Relaxed structures from a DFT study of a regular O atom near the interface of amorphous Al2O3 on SnO(001)

They can include metastable forms and reference structures, such as a clean host or a free molecule. Learned potentials proposed many of the starting structures, and made any amorphous part.

A reaction's end (Al50HO123Sn48, charge +1), relaxed in r2SCAN+rVV10:
222
Lattice="10.7281 0 0 0 10.7281 0 0 0 28.4067" pbc="T T T"
Sn 9.926 4.718 1.644
Sn 7.133 7.365 1.643
Sn 1.723 2.018 1.725
Sn 7.046 1.961 1.696
Sn 4.507 4.603 1.69
Sn 9.677 10.106 1.66
Sn 1.804 7.431 1.843
Sn 4.264 9.995 1.9
O 8.51 3.351 2.687
O 0.273 0.728 2.829
O 5.895 5.94 2.803
O 3.212 6.015 2.792
O 8.581 6.042 2.78
O 5.69 8.625 2.823
O 0.33 8.787 2.799
O 5.627 0.585 2.86
O 8.295 0.693 2.923
O 3.155 3.326 2.898
O 5.831 3.261 2.941
O 0.459 3.411 2.929
O 0.546 6.102 2.89
O 8.384 8.727 2.864
O 2.936 0.651 2.978
O 3.011 8.676 3.136
Sn 7.232 4.658 3.948
Sn 9.738 2.055 3.987
Sn 1.833 4.69 4.034
Sn 4.506 7.259 4.046
Sn 9.789 7.399 3.981
Sn 7.038 10.015 4.024
Sn 4.408 1.983 4.077
Sn 1.571 10.094 4.09
Sn 1.749 1.925 6.527
Sn 7.109 1.906 6.519
Sn 4.546 4.568 6.524
Sn 9.91 4.616 6.509
Sn 1.806 7.29 6.521
Sn 7.169 7.276 6.516
Sn 4.365 9.932 6.528
Sn 9.724 9.977 6.522
O 5.696 0.54 7.627
O 0.334 0.594 7.634
O 3.173 3.236 7.639
O 8.539 3.261 7.594
O 3.219 5.921 7.625
O 8.583 5.948 7.639
O 0.374 8.638 7.607
O 5.744 8.588 7.625
O 3.01 0.554 7.687
O 8.373 0.583 7.714
O 5.855 3.224 7.74
O 0.485 3.277 7.719
O 5.906 5.905 7.678
O 0.544 5.957 7.694
O 8.428 8.624 7.722
O 3.068 8.599 7.755
Sn 4.436 1.88 8.819
Sn 9.794 1.924 8.802
Sn 1.866 4.597 8.81
Sn 7.236 4.582 8.805
Sn 4.492 7.244 8.813
Sn 9.853 7.285 8.809
Sn 7.048 9.946 8.818
Sn 1.684 9.955 8.814
Sn 1.785 1.788 11.272
Sn 7.116 1.828 11.347
Sn 4.64 4.492 11.3
Sn 9.952 4.456 11.252
Sn 1.916 7.2 11.292
Sn 7.138 7.221 11.309
Sn 9.72 9.931 11.286
Sn 4.372 9.861 11.379
O 3.251 3.119 12.332
O 0.379 8.532 12.342
O 0.317 0.505 12.377
O 8.589 3.171 12.395
O 3.294 5.824 12.395
O 0.618 5.852 12.437
O 8.65 5.858 12.353
O 2.996 0.468 12.53
O 5.688 0.487 12.483
O 8.357 0.473 12.518
O 0.549 3.161 12.475
O 5.979 5.843 12.495
O 5.768 8.542 12.475
O 5.903 3.17 12.598
O 3.072 8.504 12.623
O 8.453 8.514 12.578
Sn 9.9 7.173 13.354
Sn 1.969 4.442 13.522
Sn 9.844 1.85 13.63
Sn 7.292 4.509 13.642
Sn 4.434 1.833 13.669
Sn 4.516 7.151 13.698
Sn 1.665 9.89 13.654
Sn 7.054 9.889 13.667
O 10.507 4.57 15.606
Al 10.424 6.529 15.865
O 1.533 6.263 16.049
O 3.099 8.823 16.416
Al 1.4 4.533 16.51
O 0.124 8.197 16.66
O 8.961 6.065 16.903
Al 1.902 7.726 16.932
O 2.628 3.524 17.084
Al 9.549 4.389 17.077
O 8.91 0.057 17.298
O 0.594 1.638 17.3
O 8.651 2.971 17.545
O 5.822 4.044 17.603
Al 9.89 9.3 17.619
Al 3.884 9.806 17.578
Al 2.212 2.027 17.821
O 3.412 0.722 17.916
Al 9.724 1.535 17.856
O 0.298 4.705 18.044
O 8.33 8.554 17.969
O 5.67 9.425 17.965
Al 7.352 10.228 18.161
Al 6.971 2.981 18.312
Al 8.375 6.854 18.363
O 4.384 6.704 18.451
O 1.747 7.102 18.642
O 6.713 1.246 18.676
Al 5.736 5.159 18.938
O 6.77 6.644 18.892
Al 5.554 7.918 18.947
O 3.08 9.323 19.108
O 0.003 9.44 19.195
Al 0.504 5.912 19.346
O 9.613 1.255 19.584
Al 3.229 6.178 19.639
O 9.471 6.2 19.578
O 2.208 1.951 19.692
O 7.098 4.095 19.735
Al 3.03 0.289 19.817
Al 1.586 8.587 19.918
O 7.693 10.146 19.962
O 1.891 5.032 20.218
Al 6.439 0.801 20.445
O 4.563 5.139 20.361
Al 9.555 10.101 20.424
O 4.571 0.597 20.676
O 5.7 8.418 20.683
Al 2.108 3.313 20.815
O 0.553 7.284 20.779
O 3.006 7.352 21.016
Al 10.003 2.04 21.059
O 1.893 9.997 21.09
Al 9.449 6.709 21.345
O 8.955 8.492 21.295
O 6.27 2.322 21.404
Al 7.284 3.919 21.483
Al 7.243 9.028 21.51
O 0.591 3.058 21.624
O 10.063 0.415 21.82
O 3.584 3.179 21.815
O 8.858 3.161 21.815
O 7.886 5.818 21.858
Al 4.455 7.959 21.87
Al 4.658 1.81 21.977
Al 4.341 4.888 22.133
Al 1.505 6.41 22.058
O 6.843 10.69 22.104
O 10.59 5.59 22.366
O 5.004 6.522 22.67
Al 2.092 9.473 22.743
Al 10.112 3.906 22.929
O 6.021 4.364 22.921
O 2.668 5.272 22.908
O 3.868 9.248 22.956
Al 6.745 6.384 23.082
O 6.94 8.254 23.091
O 1.52 7.828 23.225
Al 10.509 0.569 23.525
Al 7.377 0.584 23.619
O 4.508 1.155 23.631
O 1.374 10.612 23.85
O 10.473 2.28 23.941
O 8.952 10.68 24.127
O 7.225 2.239 24.154
O 9.085 4.367 24.349
Al 4.68 9.926 24.383
Al 5.922 3.463 24.475
Al 2.687 4.781 24.632
O 4.085 3.624 24.749
O 7.131 6.573 24.809
Al 1.459 7.41 24.93
Al 6.948 8.388 24.896
O 6.413 10.387 24.854
Al 3.746 1.796 25.139
O 1.086 4.258 25.18
O 5.146 8.357 25.238
Al 8.381 2.943 25.437
O 2.899 6.392 25.407
O 10.678 6.684 25.457
Al 0.487 2.506 25.582
O 2.109 1.817 25.711
Al 10.088 4.993 25.692
O 3.654 10.62 25.66
O 1.459 8.878 25.805
Al 1.702 10.695 25.833
O 6.911 3.963 25.887
Al 9.132 10.554 25.91
O 10.712 0.565 25.987
O 8.469 8.822 26.002
O 5.246 1.946 26.233
Al 7.056 5.671 26.326
Al 4.318 7.167 26.296
O 8.04 1.137 26.427
O 9.846 3.293 26.45
Al 6.395 0.555 26.504
Al 9.587 7.508 26.662
H 5.361 2.712 26.818
O 8.757 5.929 26.828
O 5.535 6.159 26.967
O 3.425 8.187 27.434
Al 3.898 9.928 27.47
Al 1.598 8.64 27.613
O 5.594 10.285 27.604
O 2.139 10.365 27.683
O 10.66 8.138 27.859

A reaction's end (Al50HO123Sn48, charge +1), relaxed in r2SCAN+rVV10:
222
Lattice="10.7281 0 0 0 10.7281 0 0 0 28.4067" pbc="T T T"
Sn 9.919 4.702 1.65
Sn 7.068 1.939 1.689
Sn 1.734 2.014 1.739
Sn 4.492 4.602 1.71
Sn 7.113 7.338 1.676
Sn 9.687 10.093 1.684
Sn 1.791 7.426 1.875
Sn 4.275 9.975 1.959
O 8.52 3.332 2.703
O 0.295 0.72 2.847
O 3.189 6.014 2.835
O 8.558 6.022 2.785
O 0.325 8.777 2.844
O 5.643 0.56 2.881
O 8.32 0.667 2.944
O 5.835 3.243 2.931
O 3.155 3.318 2.923
O 0.465 3.401 2.934
O 5.877 5.929 2.851
O 0.524 6.092 2.907
O 5.682 8.605 2.863
O 8.373 8.701 2.864
O 2.959 0.639 2.988
O 3.012 8.678 3.16
Sn 9.749 2.044 4.002
Sn 7.227 4.628 3.963
Sn 9.773 7.377 3.999
Sn 7.055 10.002 4.047
Sn 4.425 1.98 4.089
Sn 1.82 4.679 4.056
Sn 4.495 7.24 4.089
Sn 1.574 10.095 4.118
Sn 1.754 1.919 6.541
Sn 7.112 1.893 6.533
Sn 4.542 4.559 6.54
Sn 9.906 4.609 6.522
Sn 1.797 7.283 6.536
Sn 7.16 7.263 6.532
Sn 4.365 9.923 6.543
Sn 9.724 9.968 6.537
O 5.7 0.529 7.641
O 0.338 0.588 7.644
O 8.54 3.249 7.607
O 3.209 5.914 7.635
O 0.368 8.631 7.625
O 5.738 8.577 7.642
O 3.015 0.547 7.702
O 8.378 0.571 7.729
O 3.175 3.228 7.657
O 5.857 3.213 7.747
O 0.486 3.27 7.727
O 5.897 5.892 7.695
O 8.574 5.938 7.652
O 0.534 5.95 7.708
O 8.422 8.613 7.73
O 3.062 8.591 7.765
Sn 4.439 1.871 8.835
Sn 9.798 1.916 8.815
Sn 1.862 4.59 8.823
Sn 7.233 4.57 8.819
Sn 4.484 7.234 8.828
Sn 9.845 7.276 8.823
Sn 1.684 9.949 8.829
Sn 7.048 9.935 8.833
Sn 1.786 1.784 11.281
Sn 4.643 4.484 11.31
Sn 9.951 4.452 11.259
Sn 1.915 7.197 11.297
Sn 7.133 7.213 11.319
Sn 9.716 9.93 11.292
Sn 7.116 1.821 11.36
Sn 4.37 9.853 11.392
O 3.254 3.112 12.341
O 0.374 8.531 12.341
O 0.314 0.505 12.38
O 8.59 3.166 12.402
O 3.294 5.819 12.396
O 0.617 5.85 12.44
O 8.648 5.853 12.359
O 2.994 0.461 12.539
O 5.687 0.479 12.494
O 8.356 0.468 12.531
O 0.551 3.16 12.479
O 5.978 5.834 12.507
O 5.763 8.532 12.487
O 5.906 3.161 12.61
O 3.066 8.497 12.634
O 8.447 8.51 12.58
Sn 9.898 7.172 13.356
Sn 1.97 4.44 13.527
Sn 9.846 1.848 13.639
Sn 4.434 1.826 13.681
Sn 7.293 4.503 13.653
Sn 4.511 7.143 13.708
Sn 1.659 9.886 13.662
Sn 7.052 9.881 13.678
O 10.519 4.579 15.605
Al 10.436 6.537 15.863
O 1.548 6.277 16.043
O 3.1 8.855 16.402
Al 1.41 4.548 16.509
O 0.135 8.208 16.648
O 8.97 6.072 16.894
Al 1.918 7.743 16.922
O 2.635 3.534 17.076
Al 9.559 4.397 17.076
O 8.921 0.066 17.278
O 0.601 1.644 17.269
O 8.661 2.978 17.542
O 5.82 4.034 17.611
Al 9.9 9.312 17.604
Al 3.892 9.827 17.57
Al 9.734 1.54 17.843
Al 2.219 2.029 17.794
O 3.438 0.746 17.905
O 8.339 8.562 17.941
O 0.307 4.727 18.041
O 5.676 9.439 17.952
Al 7.362 10.236 18.14
Al 6.982 2.98 18.321
Al 8.381 6.867 18.347
O 4.365 6.753 18.409
O 1.75 7.137 18.633
O 6.723 1.237 18.662
Al 5.766 5.163 18.936
O 6.77 6.66 18.855
Al 5.555 7.929 18.922
O 3.078 9.355 19.101
O 0.003 9.451 19.187
Al 0.508 5.95 19.334
O 9.628 1.252 19.569
Al 3.243 6.216 19.621
O 9.472 6.218 19.569
O 2.183 1.954 19.661
O 7.126 4.126 19.721
Al 3.038 0.315 19.819
Al 1.584 8.617 19.908
O 7.702 10.128 19.94
O 1.898 5.068 20.195
Al 6.452 0.771 20.436
O 4.604 5.229 20.35
Al 9.542 10.095 20.413
O 4.564 0.641 20.702
Al 2.087 3.343 20.749
O 5.704 8.409 20.668
O 0.56 7.309 20.766
Al 10.015 2.033 21.047
O 3.015 7.37 21.024
O 1.916 10.011 21.098
O 6.335 2.322 21.314
Al 9.442 6.699 21.342
O 8.951 8.477 21.293
Al 7.3 3.916 21.48
Al 7.241 8.986 21.513
O 0.615 3.046 21.622
O 3.585 3.275 21.67
O 10.047 0.406 21.811
O 8.894 3.187 21.767
Al 4.704 1.971 21.887
O 7.88 5.798 21.863
Al 4.482 7.946 21.866
Al 1.517 6.428 22.034
Al 4.365 4.91 22.12
O 6.841 10.649 22.08
O 10.611 5.597 22.333
O 5.01 6.518 22.697
Al 2.122 9.476 22.744
Al 10.14 3.906 22.892
O 5.985 4.286 22.934
O 2.671 5.285 22.907
O 3.913 9.238 22.989
Al 6.74 6.296 23.118
O 6.936 8.208 23.104
O 1.516 7.841 23.221
Al 10.498 0.528 23.515
Al 7.418 0.451 23.611
O 4.618 1.792 23.629
O 1.374 10.599 23.842
O 10.45 2.238 23.937
O 7.378 2.123 24.034
O 8.991 10.535 24.127
O 9.127 4.369 24.292
Al 5.877 3.085 24.478
Al 4.715 9.62 24.514
Al 2.598 4.879 24.628
O 7.179 6.527 24.824
O 6.38 10.29 24.809
Al 1.366 7.442 24.922
Al 7.028 8.321 24.913
O 4.108 3.983 25.065
Al 3.796 1.649 25.215
O 1.059 4.246 25.159
Al 8.431 2.903 25.311
O 2.798 6.455 25.43
O 5.221 8.183 25.357
O 10.621 6.668 25.458
O 3.626 10.552 25.512
Al 0.495 2.477 25.567
O 2.136 1.804 25.694
O 6.973 3.871 25.728
Al 10.059 4.962 25.681
O 1.409 8.879 25.828
Al 1.703 10.675 25.81
H 4.473 4.4 25.892
Al 9.143 10.508 25.924
O 10.723 0.549 25.995
O 5.316 1.964 25.997
O 8.477 8.772 26.044
Al 7.022 5.519 26.262
Al 4.265 7.058 26.348
O 8.043 1.069 26.388
O 9.844 3.261 26.411
Al 6.348 0.649 26.453
Al 9.55 7.441 26.71
O 5.386 5.839 26.824
O 8.709 5.864 26.845
O 3.429 8.141 27.472
O 5.563 10.335 27.546
Al 1.582 8.617 27.618
Al 3.913 9.875 27.622
O 2.173 10.341 27.668
O 10.663 8.063 27.884

A reaction's end (Al50HO123Sn48, charge +1), relaxed in r2SCAN+rVV10:
222
Lattice="10.7281 0 0 0 10.7281 0 0 0 28.4067" pbc="T T T"
Sn 7.103 1.982 1.649
Sn 4.537 4.644 1.647
Sn 9.956 4.757 1.615
Sn 7.149 7.392 1.621
Sn 9.706 10.133 1.639
Sn 1.779 2.061 1.718
Sn 1.82 7.468 1.856
Sn 4.3 10.015 1.875
O 8.566 3.383 2.667
O 8.596 6.071 2.748
O 5.671 0.603 2.82
O 0.328 0.773 2.78
O 5.911 5.968 2.787
O 3.223 6.054 2.775
O 5.708 8.647 2.811
O 0.346 8.825 2.803
O 8.402 8.755 2.836
O 2.98 0.69 2.945
O 8.347 0.718 2.914
O 5.876 3.285 2.889
O 0.518 3.441 2.882
O 3.195 3.356 2.873
O 0.559 6.136 2.883
O 3.031 8.714 3.127
Sn 7.26 4.678 3.917
Sn 4.466 2.016 4.04
Sn 9.783 2.085 3.957
Sn 1.867 4.72 4.014
Sn 4.531 7.285 4.035
Sn 9.795 7.428 3.967
Sn 7.07 10.047 4.003
Sn 1.605 10.14 4.073
Sn 7.142 1.928 6.502
Sn 1.782 1.954 6.511
Sn 4.568 4.595 6.508
Sn 9.933 4.641 6.493
Sn 1.821 7.319 6.506
Sn 7.184 7.298 6.501
Sn 4.388 9.959 6.512
Sn 9.748 10.001 6.507
O 0.365 0.621 7.61
O 5.727 0.565 7.606
O 3.204 3.265 7.629
O 8.569 3.282 7.58
O 3.233 5.95 7.603
O 8.597 5.969 7.62
O 5.76 8.612 7.61
O 0.39 8.664 7.597
O 3.041 0.583 7.674
O 8.404 0.603 7.701
O 5.885 3.247 7.713
O 0.514 3.303 7.698
O 5.921 5.928 7.665
O 0.559 5.983 7.677
O 3.084 8.627 7.736
O 8.445 8.645 7.702
Sn 4.467 1.906 8.804
Sn 9.826 1.947 8.787
Sn 1.887 4.625 8.795
Sn 7.257 4.604 8.789
Sn 4.506 7.27 8.798
Sn 9.867 7.307 8.795
Sn 1.707 9.983 8.8
Sn 7.071 9.969 8.803
Sn 9.967 4.471 11.241
Sn 1.806 1.809 11.263
Sn 7.139 1.843 11.333
Sn 4.652 4.518 11.285
Sn 1.925 7.225 11.287
Sn 7.152 7.24 11.299
Sn 9.741 9.942 11.284
Sn 4.389 9.885 11.369
O 3.269 3.146 12.321
O 8.659 5.869 12.34
O 0.342 0.52 12.365
O 8.608 3.183 12.386
O 0.625 5.869 12.425
O 3.303 5.851 12.383
O 0.391 8.547 12.354
O 3.02 0.494 12.522
O 5.711 0.51 12.469
O 8.38 0.484 12.507
O 0.566 3.177 12.461
O 5.989 5.865 12.482
O 5.782 8.563 12.461
O 5.922 3.192 12.57
O 3.086 8.531 12.612
O 8.466 8.523 12.572
Sn 9.908 7.18 13.354
Sn 1.982 4.464 13.514
Sn 9.864 1.865 13.621
Sn 7.304 4.526 13.626
Sn 4.457 1.859 13.655
Sn 4.529 7.174 13.687
Sn 1.686 9.915 13.653
Sn 7.069 9.907 13.657
O 10.488 4.551 15.611
Al 10.406 6.512 15.872
O 1.514 6.245 16.059
O 3.088 8.788 16.419
Al 1.378 4.517 16.518
O 0.106 8.184 16.662
O 8.947 6.046 16.914
Al 1.883 7.705 16.946
O 2.596 3.474 17.043
Al 9.533 4.37 17.087
O 8.879 0.032 17.296
O 0.563 1.591 17.31
O 8.631 2.958 17.567
Al 9.868 9.281 17.623
Al 3.866 9.773 17.584
O 5.808 4.028 17.67
Al 2.187 1.988 17.805
O 3.396 0.692 17.903
Al 9.69 1.508 17.86
O 8.311 8.526 17.969
O 5.649 9.393 17.98
O 0.284 4.686 18.05
Al 7.328 10.201 18.17
Al 6.962 2.964 18.366
Al 8.359 6.831 18.378
O 4.369 6.677 18.489
O 6.701 1.222 18.697
O 1.724 7.092 18.654
O 6.762 6.62 18.929
Al 5.736 5.13 19.016
Al 5.54 7.89 18.97
O 3.045 9.305 19.112
O 10.703 9.422 19.203
Al 0.489 5.898 19.355
O 9.561 1.226 19.586
O 9.45 6.17 19.595
O 2.193 1.928 19.677
Al 3.224 6.155 19.682
Al 3.014 0.269 19.81
O 7.085 4.059 19.808
Al 1.559 8.573 19.925
O 7.668 10.1 19.964
O 1.881 5.012 20.206
O 4.557 5.132 20.43
Al 9.524 10.07 20.433
Al 6.423 0.77 20.461
O 4.557 0.567 20.66
O 5.674 8.384 20.706
Al 2.085 3.297 20.792
O 0.531 7.269 20.785
Al 9.968 2.026 21.044
O 2.983 7.332 21.048
O 1.873 9.987 21.105
O 8.932 8.462 21.314
O 6.236 2.283 21.433
Al 9.411 6.675 21.365
Al 7.218 8.993 21.526
O 0.551 3.059 21.572
Al 7.238 3.87 21.574
O 10.071 0.4 21.813
O 3.54 3.154 21.81
O 8.834 3.114 21.859
O 7.857 5.777 21.916
Al 4.449 7.906 21.905
Al 4.611 1.785 21.96
Al 1.481 6.413 22.069
O 6.866 10.671 22.107
Al 4.322 4.834 22.212
O 10.572 5.578 22.373
O 4.975 6.479 22.737
Al 2.095 9.461 22.751
Al 10.109 3.891 22.919
O 2.61 5.264 22.926
O 5.975 4.295 23.029
O 3.851 9.197 22.972
Al 6.717 6.34 23.147
O 6.898 8.227 23.099
O 1.477 7.836 23.24
Al 10.53 0.578 23.502
Al 7.402 0.594 23.612
O 4.376 1.058 23.559
O 10.623 2.281 23.928
O 1.39 10.613 23.896
O 7.274 2.243 24.144
O 8.989 10.708 24.138
O 9.124 4.33 24.364
Al 4.666 9.949 24.36
Al 2.634 4.781 24.648
Al 5.848 3.334 24.668
O 3.942 3.586 24.682
O 6.421 10.377 24.819
O 7.136 6.61 24.857
Al 1.428 7.377 24.932
Al 6.928 8.423 24.902
Al 3.785 1.77 25.108
O 1.074 4.237 25.285
O 5.122 8.391 25.262
O 2.876 6.392 25.418
Al 8.337 2.958 25.464
O 10.649 6.669 25.462
Al 0.41 2.517 25.622
O 3.558 10.624 25.624
Al 10.057 4.993 25.732
O 1.398 8.818 25.846
Al 1.655 10.568 25.822
O 5.309 1.999 25.917
O 6.946 4.008 25.907
Al 9.121 10.582 25.923
O 0.007 0.602 26.009
O 2.146 1.9 26.032
O 8.483 8.848 26.01
Al 4.306 7.176 26.293
Al 6.342 0.698 26.432
O 8.039 1.16 26.428
Al 7.041 5.69 26.359
O 9.8 3.285 26.493
Al 9.574 7.518 26.673
O 8.75 5.939 26.863
H 2.277 1.903 27.005
O 5.519 6.189 26.993
O 3.416 8.201 27.433
Al 3.887 9.939 27.452
O 5.536 10.435 27.553
Al 1.59 8.603 27.665
O 2.112 10.359 27.671
O 10.643 8.116 27.895

A reaction's end (Al50HO123Sn48, charge +1), relaxed in HSE06+D3(BJ):
222
Lattice="10.7281 0 0 0 10.7281 0 0 0 28.4067" pbc="T T T"
Sn 9.91 4.668 1.712
Sn 7.081 1.9 1.755
Sn 1.734 1.995 1.798
Sn 4.5 4.581 1.764
Sn 7.114 7.296 1.75
Sn 9.686 10.056 1.759
Sn 1.777 7.422 1.912
Sn 4.277 9.946 2.061
O 8.524 3.288 2.768
O 5.641 0.519 2.95
O 0.3 0.702 2.901
O 5.876 5.893 2.926
O 3.186 6.008 2.862
O 8.557 5.976 2.854
O 0.523 6.077 2.943
O 5.666 8.571 2.922
O 8.365 8.655 2.934
O 0.318 8.756 2.921
O 2.967 0.617 3.035
O 8.325 0.622 3.014
O 5.842 3.206 2.982
O 3.161 3.305 2.973
O 0.469 3.384 2.989
O 3.003 8.668 3.205
Sn 7.226 4.587 4.024
Sn 4.429 1.967 4.138
Sn 9.757 2.015 4.059
Sn 1.823 4.671 4.09
Sn 4.482 7.205 4.135
Sn 9.776 7.337 4.057
Sn 7.061 9.964 4.111
Sn 1.572 10.077 4.17
Sn 9.906 4.586 6.55
Sn 1.753 1.914 6.568
Sn 7.114 1.869 6.562
Sn 4.543 4.552 6.568
Sn 7.16 7.237 6.561
Sn 1.796 7.279 6.563
Sn 4.367 9.916 6.57
Sn 9.725 9.945 6.568
O 8.541 3.219 7.625
O 3.213 5.915 7.65
O 3.014 0.548 7.716
O 5.698 0.512 7.669
O 8.378 0.54 7.746
O 0.337 0.577 7.654
O 3.177 3.23 7.675
O 0.537 5.938 7.716
O 5.899 5.875 7.721
O 8.576 5.908 7.672
O 0.368 8.621 7.656
O 5.738 8.559 7.652
O 8.421 8.582 7.746
O 5.859 3.195 7.755
O 0.489 3.258 7.751
O 3.061 8.593 7.78
Sn 4.439 1.864 8.844
Sn 9.8 1.894 8.825
Sn 7.232 4.545 8.831
Sn 1.862 4.586 8.833
Sn 4.484 7.229 8.837
Sn 9.845 7.253 8.836
Sn 1.687 9.945 8.839
Sn 7.048 9.91 8.844
Sn 9.947 4.441 11.249
Sn 1.78 1.797 11.266
Sn 7.117 1.807 11.336
Sn 4.635 4.496 11.293
Sn 1.91 7.206 11.285
Sn 7.141 7.203 11.311
Sn 9.719 9.913 11.289
Sn 4.371 9.864 11.363
O 3.246 3.136 12.321
O 0.371 8.525 12.348
O 0.311 0.503 12.354
O 8.587 3.142 12.375
O 3.294 5.838 12.377
O 8.66 5.83 12.355
O 0.617 5.854 12.412
O 5.766 8.533 12.444
O 8.351 0.442 12.503
O 2.992 0.48 12.504
O 5.682 0.478 12.469
O 0.548 3.161 12.468
O 5.982 5.832 12.492
O 5.904 3.159 12.563
O 3.069 8.518 12.597
O 8.45 8.477 12.577
Sn 9.903 7.153 13.343
Sn 1.963 4.455 13.505
Sn 4.432 1.836 13.642
Sn 9.845 1.839 13.611
Sn 7.288 4.486 13.623
Sn 1.671 9.898 13.634
Sn 7.046 9.872 13.647
Sn 4.51 7.159 13.673
O 10.517 4.583 15.623
Al 10.431 6.542 15.863
O 1.539 6.289 16.047
O 3.086 8.866 16.409
Al 1.4 4.565 16.518
O 0.123 8.221 16.643
O 8.972 6.08 16.897
Al 1.901 7.758 16.921
O 2.61 3.518 17.038
Al 9.566 4.411 17.098
O 8.914 0.073 17.283
O 0.586 1.638 17.279
O 8.668 2.994 17.564
O 5.821 4.037 17.62
Al 9.894 9.321 17.61
Al 3.883 9.83 17.576
Al 2.203 2.028 17.788
O 3.421 0.747 17.902
Al 9.725 1.545 17.856
O 8.335 8.574 17.942
O 5.673 9.451 17.948
O 0.314 4.749 18.051
Al 7.359 10.247 18.148
Al 6.983 2.993 18.336
Al 8.382 6.881 18.344
O 4.367 6.771 18.404
O 1.75 7.158 18.63
O 6.727 1.248 18.666
O 6.769 6.669 18.834
Al 5.766 5.176 18.931
Al 5.561 7.939 18.913
O 3.081 9.369 19.106
O -0.001 9.462 19.186
Al 0.512 5.978 19.337
O 9.627 1.252 19.577
Al 3.245 6.239 19.615
O 9.478 6.244 19.562
O 2.189 1.974 19.65
O 7.121 4.148 19.722
Al 3.04 0.332 19.814
Al 1.586 8.637 19.903
O 7.698 10.139 19.941
O 1.901 5.091 20.188
O 4.601 5.247 20.333
Al 6.451 0.78 20.436
Al 9.54 10.107 20.41
O 4.564 0.67 20.692
Al 2.087 3.362 20.733
O 5.712 8.415 20.654
O 0.565 7.33 20.757
O 3.017 7.383 21.013
Al 10.014 2.035 21.05
O 1.92 10.027 21.084
O 6.347 2.334 21.298
Al 9.445 6.718 21.331
O 8.949 8.491 21.285
Al 7.303 3.932 21.473
Al 7.241 9.001 21.503
O 0.613 3.061 21.597
O 3.586 3.3 21.644
O 8.898 3.204 21.745
O 10.04 0.413 21.807
Al 4.489 7.951 21.844
Al 4.713 2.007 21.861
O 7.893 5.813 21.854
Al 1.526 6.441 22.014
Al 4.368 4.927 22.099
O 6.835 10.659 22.072
O 10.62 5.613 22.302
O 5.017 6.527 22.671
Al 2.13 9.483 22.724
Al 10.148 3.926 22.851
O 5.992 4.302 22.904
O 2.679 5.302 22.894
O 3.918 9.231 22.957
Al 6.742 6.313 23.092
O 6.931 8.219 23.085
O 1.527 7.847 23.202
Al 10.486 0.53 23.511
Al 7.403 0.458 23.604
O 4.629 1.851 23.598
O 1.354 10.595 23.806
O 10.438 2.249 23.905
O 7.38 2.13 24.021
O 8.973 10.544 24.108
O 9.142 4.395 24.25
Al 5.872 3.09 24.456
Al 4.702 9.613 24.489
Al 2.606 4.896 24.61
O 7.173 6.542 24.795
O 6.364 10.287 24.788
Al 1.384 7.451 24.897
Al 7.02 8.331 24.89
O 4.116 4.014 25.046
O 1.064 4.257 25.127
Al 3.793 1.651 25.168
Al 8.441 2.949 25.242
O 5.214 8.19 25.347
O 2.808 6.465 25.422
O 10.639 6.677 25.423
O 3.591 10.591 25.368
Al 0.496 2.484 25.522
Al 10.075 4.974 25.64
O 2.133 1.822 25.664
O 6.978 3.89 25.687
O 1.441 8.886 25.799
Al 1.729 10.684 25.761
O 10.726 0.54 25.947
H 4.482 4.424 25.867
Al 9.133 10.513 25.897
O 5.309 1.971 25.963
O 8.483 8.769 26.011
Al 7.03 5.535 26.229
Al 4.272 7.068 26.346
Al 6.318 0.64 26.429
O 8.016 1.025 26.402
O 9.842 3.268 26.36
Al 9.566 7.448 26.666
O 5.41 5.866 26.821
O 8.723 5.874 26.802
O 3.425 8.113 27.506
O 5.509 10.354 27.527
Al 1.587 8.627 27.575
O 2.205 10.334 27.649
O 10.681 8.061 27.842
Al 3.915 9.826 27.794
